Calculations on monoclinic PtS2F2 (C2/m) (pressure: 1.5 GPa) with r2SCAN+rVV10 yield a DOS near E_F (about ±0.2 eV) of 0.418 states/eV per atom.

Calculations on orthorhombic Ga3AlNBi3 (Pmm2) with DFT (LDA) yield a DOS near E_F (about ±0.2 eV) of 0.443 states/eV per atom.

With HISS, we obtain for monoclinic HfTaSeTe3 (Pm) (-2% isotropic strain within the (001) plane) a DOS near E_F (about ±0.2 eV) of 0.365 states/eV per atom.

With revTPSS, we obtain for trigonal IrAgCoCu (P3m1) a DOS near E_F (about ±0.2 eV) of 0.835 states/eV per atom, an avg. Fermi velocity v_F of 3.659 10⁵ m/s, a spin polarisation of the electronic states near the Fermi level of -43.34 % and a largest local magnetic moment (spin contribution) of 1.909 μ_B.

With DFT-r2SCAN, we obtain for rhombohedral V2WMn2 (R-3m) a DOS near E_F (about ±0.2 eV) of 0.818 states/eV per atom, a G_VRH of 116.5 GPa, a polycrystalline Young's modulus (Hill) of 303.8 GPa, an elastic stiffness c11 of 406.2 GPa, an elastic stiffness c12 of 168.6 GPa and an elastic stiffness c13 of 195.6 GPa.

With rMS-RPBEl, we obtain for hexagonal Hf4CrC2Te (P-6m2) a DOS near E_F (about ±0.2 eV) of 0.441 states/eV per atom, a spin polarisation of the electronic states near the Fermi level of 0.37 % and a largest local magnetic moment (spin contribution) of 3.406 μ_B.

Calculations on monoclinic Fe5Al (C2/m) (magnetic ordering: ferromagnetic) with DFT-HSE06 yield a DOS near E_F (about ±0.2 eV) of 0.406 states/eV per atom, a spin polarisation of the electronic states near the Fermi level of -44.39 % and a largest local magnetic moment (spin contribution) of 2.845 μ_B.

With SCAN, we obtain for tetragonal Hf4Nb4Mo (I4/mmm) (under uniaxial strain of +2.4% in the [100] direction) a DOS near E_F (about ±0.2 eV) of 1.405 states/eV per atom.

With MS-PBEl, we obtain for CdSnZn2Te4 (C2/m) a DOS near E_F (about ±0.2 eV) of 0.166 states/eV per atom.

Calculations on rhombohedral Zr2GaB (R-3m) (+1% isotropic strain within the (11-20) plane) with optB88-vdW yield a DOS near E_F (about ±0.2 eV) of 0.524 states/eV per atom and an avg. Fermi velocity v_F of 4.195 10⁵ m/s.

Calculations on cubic NiSi2 (Fm-3m) (+0.75% isotropic strain within the (001) plane) with DFT-r2SCAN yield a DOS near E_F (about ±0.2 eV) of 0.274 states/eV per atom, an avg. Fermi velocity v_F of 6.729 10⁵ m/s, an E_strain of 0.264 meV atom⁻¹ and an avg. in-plane stress (+ = tension) of 0.876 GPa.

Calculations on cubic MgAuSb (F-43m) ((001)-plane biaxial strain: +2%, cell clamped out of plane) with DFT-HSE06 yield a DOS near E_F (about ±0.2 eV) of 0.111 states/eV per atom, an E_strain of 8.913 meV atom⁻¹ and an avg. in-plane stress (+ = tension) of 3.044 GPa.